## RbGdMnSe3 (space group Cmcm)
r2SCAN+rVV10 results
mean atoms-in-molecules (AIM) basin volume for Rb: 28.4 Å³
mean atoms-in-molecules (AIM) basin volume for Gd: 17.3 Å³
mean atoms-in-molecules (AIM) basin volume for Mn: 14.3 Å³
mean atoms-in-molecules (AIM) basin volume for Se: 38.0 Å³

## CaLaIr4Ga4 (space group P4/mmm)
r2SCAN meta-GGA results
mean atoms-in-molecules (AIM) basin volume for Ca: 13.5 Å³
mean atoms-in-molecules (AIM) basin volume for La: 20.6 Å³
mean atoms-in-molecules (AIM) basin volume for Ir: 22.7 Å³
mean atoms-in-molecules (AIM) basin volume for Ga: 15.0 Å³

## Ti3MoCo2 (space group P4/mmm)
r2SCAN meta-GGA results
mean atoms-in-molecules (AIM) basin volume for Ti: 10.1 Å³
mean atoms-in-molecules (AIM) basin volume for Mo: 20.0 Å³
mean atoms-in-molecules (AIM) basin volume for Co: 17.2 Å³

## Ti4Ni3Pt2 (space group C2/m)
r2SCAN meta-GGA results
mean atoms-in-molecules (AIM) basin volume for Ti: 9.9 Å³
mean atoms-in-molecules (AIM) basin volume for Ni: 14.1 Å³
mean atoms-in-molecules (AIM) basin volume for Pt: 21.6 Å³

## (H3O)VF6 (space group P-1)
r2SCAN+rVV10 results
mean atoms-in-molecules (AIM) basin volume for V: 5.7 Å³
mean atoms-in-molecules (AIM) basin volume for O: 15.6 Å³
mean atoms-in-molecules (AIM) basin volume for H: 1.2 Å³
mean atoms-in-molecules (AIM) basin volume for F: 13.9 Å³

## HfMoCr (space group Imma)
r2SCAN meta-GGA results
mean atoms-in-molecules (AIM) basin volume for Hf: 15.0 Å³
mean atoms-in-molecules (AIM) basin volume for Mo: 20.3 Å³
mean atoms-in-molecules (AIM) basin volume for Cr: 14.7 Å³

## Cs6Au2H3Cl (space group C2/m)
r2SCAN+rVV10 results
mean atoms-in-molecules (AIM) basin volume for Cs: 40.0 Å³
mean atoms-in-molecules (AIM) basin volume for Au: 38.9 Å³
mean atoms-in-molecules (AIM) basin volume for H: 20.5 Å³
mean atoms-in-molecules (AIM) basin volume for Cl: 38.7 Å³

## PdAu6Al2 (space group C2/m)
r2SCAN meta-GGA results
mean atoms-in-molecules (AIM) basin volume for Pd: 17.0 Å³
mean atoms-in-molecules (AIM) basin volume for Au: 19.6 Å³
mean atoms-in-molecules (AIM) basin volume for Al: 7.2 Å³

## Tl2AgBiCl6 (space group P21/c)
r2SCAN+rVV10 results
mean atoms-in-molecules (AIM) basin volume for Tl: 30.9 Å³
mean atoms-in-molecules (AIM) basin volume for Ag: 18.7 Å³
mean atoms-in-molecules (AIM) basin volume for Bi: 20.0 Å³
mean atoms-in-molecules (AIM) basin volume for Cl: 30.2 Å³

## MgIn15Sn4 (space group P4/mmm)
r2SCAN meta-GGA results
mean atoms-in-molecules (AIM) basin volume for Mg: 8.7 Å³
mean atoms-in-molecules (AIM) basin volume for In: 26.7 Å³
mean atoms-in-molecules (AIM) basin volume for Sn: 28.9 Å³

## DyNiAl4 (space group Cmcm)
r2SCAN meta-GGA results
mean atoms-in-molecules (AIM) basin volume for Dy: 17.0 Å³
mean atoms-in-molecules (AIM) basin volume for Ni: 27.6 Å³
mean atoms-in-molecules (AIM) basin volume for Al: 14.3 Å³

## NiRh5 (space group Pmmm)
r2SCAN meta-GGA results
mean atoms-in-molecules (AIM) basin volume for Ni: 10.5 Å³
mean atoms-in-molecules (AIM) basin volume for Rh: 13.9 Å³